First-principles data

* gaseous Ga(NH2)(NHtBu)2, name: amidobis(tert-butylamido)gallium: PBE0-D3(BJ)//ωB97X-D3(BJ) (remark: not checked against measurements) IE_ad 7.41 eV
* gaseous La(NEtMe)(OH), name: (ethylmethylamido)(hydroxo)lanthanum: ωB97M-V//ωB97X-D3(BJ) (remark: not checked against measurements) IE_ad 4.56 eV
* gaseous Mn(CO)(OH2), name: aqua(carbonyl)manganese: ωB97M-V//ωB97X-D3(BJ) (remark: not checked against measurements; spin-contaminated) IE_ad 5.51 eV
* gaseous SbH2(OtBu), name: (tert-butoxo)dihydridoantimony: PBE0-D3(BJ)//ωB97X-D3(BJ) (remark: not checked against measurements; the ion is at best metastable) IE_ad 8.49 eV
* gaseous YCl2(py), name: dichloro(pyridine)yttrium: ωB97M-V//ωB97X-D3(BJ) (remark: not checked against measurements) adiabatic ionization energy (AIE) including structural rearrangement of the cation 5.64 eV
* gaseous AcOnBu, name: butyl acetate: CCSD(T)//ωB97X-D3(BJ) (remark: not checked against measurements) adiabatic ionization energy (AIE) including structural rearrangement of the cation 9.03 eV
* gaseous CrCp(CO)(NO), name: carbonyl(cyclopentadienyl)(nitrosyl)chromium: ωB97M-V//ωB97X-D3(BJ) (remark: not checked against measurements; spin-contaminated; a ground state's spin is unsure) IE_ad 7.16 eV
* gaseous NbCl3(OtBu), name: (tert-butoxo)trichloroniobium: ωB97M-V//ωB97X-D3(BJ) (remark: not checked against measurements) IE_ad 6.89 eV